{"formula": "rutile GeO2", "sg": "P42/mnm", "case": "vacancy of Ge, charge -3, spin 1/2, about C1 symmetry, nucleus: Ge with 6 O at 1.74 to 1.97 Å, 1.91 Å from the atom with the most spin", "xc": "HSE06 hybrid DFT", "remark": "the isotropic part lacks core polarization", "principal ⁷³Ge hyperfine value (smallest in size) [MHz]": 9.81, "principal ⁷³Ge hyperfine value (middle in size) [MHz]": 10.1, "principal ⁷³Ge hyperfine value (largest in size) [MHz]": 11.0}
{"formula": "zinc-blende SiGe", "sg": "F-43m", "case": "N on Si's site, an ordered alloy, charge 0, spin 1/2, about Td symmetry, nucleus: Ge with 4 Si at 2.40 Å, 5.71 Å from the atom with the most spin, mean of 12 alike", "xc": "HSE06 hybrid DFT", "remark": "the isotropic part lacks core polarization", "principal ⁷³Ge hyperfine value (smallest in size) [MHz]": -1.36, "principal ⁷³Ge hyperfine value (middle in size) [MHz]": -1.36, "principal ⁷³Ge hyperfine value (largest in size) [MHz]": -1.40}
{"formula": "germanium", "case": "divacancy (V2) (V(Ge)–V(Ge)), at the measured lattice, charge -3, spin 1/2, about C1 symmetry, nucleus: Ge with 4 Ge at 2.46 to 2.52 Å, 5.63 Å from the atom with the most spin", "xc": "HSE06 hybrid DFT", "remark": "probably depends on the cell's size; sensitive to the k-mesh; rough, as it's sensitive to the k-mesh; the isotropic part lacks core polarization", "principal ⁷³Ge hyperfine value (smallest in size) [MHz]": -20.7, "principal ⁷³Ge hyperfine value (middle in size) [MHz]": -21.6, "principal ⁷³Ge hyperfine value (largest in size) [MHz]": -27.2}
{"formula": "wurtzite GaN", "sg": "P63mc", "case": "Ge on Ga's site next to a vacancy of Ga, charge -1, spin 1/2, about Cs symmetry, nucleus: Ge with 4 N at 1.79 to 1.91 Å, part of the defect, 5.12 Å from the atom with the most spin", "xc": "HSE06 hybrid DFT", "remark": "the isotropic part lacks core polarization", "principal ⁷³Ge hyperfine value (smallest in size) [MHz]": 0.06, "principal ⁷³Ge hyperfine value (middle in size) [MHz]": 0.15, "principal ⁷³Ge hyperfine value (largest in size) [MHz]": 0.17}
{"formula": "silicon", "case": "silicon–germanium defect pair (Si(i)–Ge(Si)), charge +1, spin 1/2, about Cs symmetry, nucleus: Ge with 4 Si at 2.39 to 2.43 Å, part of the defect, 3.09 Å from the atom with the most spin", "xc": "HSE06 hybrid DFT", "remark": "this charge is never the stable one; the isotropic part lacks core polarization", "principal ⁷³Ge hyperfine value (smallest in size) [MHz]": -8.88, "principal ⁷³Ge hyperfine value (middle in size) [MHz]": -9.03, "principal ⁷³Ge hyperfine value (largest in size) [MHz]": -10.8}